DFT results

## h-BN monolayer, free-standing, with a 21.8° tilt grain boundary of 5- and 7-membered rings with like-atom N-N bonds, and one Re atom
r2SCAN+rVV10 results
remark: not checked against measurements; the saddle is unconfirmed; assumes that the spin changes freely
penetration barrier through the sheet from the most stable site: 2.98 eV

## cubic indium sesquioxide, zinc atom occupying an indium lattice site, at the In site with 6 O neighbors (average distance 2.19 Å), spin moment 1 μB in the 0 charge state and 0 μB in the -1 charge state, with the 0 charge state in a metastable structure
DD-r2SCAN results
remark: the same atoms are lower as another defect
configuration-coordinate difference ΔQ between the q = 0 and q = -1 equilibrium geometries: 3.11 amu^½ Å
maximum atomic displacement between charge states 0 and -1: 0.26 Å

## HCOOH* → COOH* + H* on Rh(211) with 1.7 hfac ligands per nm² preadsorbed, 1.78 nm² cell, hfac: hexafluoroacetylacetonate
rev-vdW-DF2 results
remark: not checked against measurements; the layer has a lower arrangement that the search missed; the search may have missed a lower arrangement of the layer
ΔE_rxn (species adsorbed separately): -0.65 eV

## Ge4SeS3 (P-1), Sb on Se's site, an ordered alloy
HSE06 results
remark: a charge may not be stable; a further charge may be stable; not checked against measurements
highest stable charge state: 3 e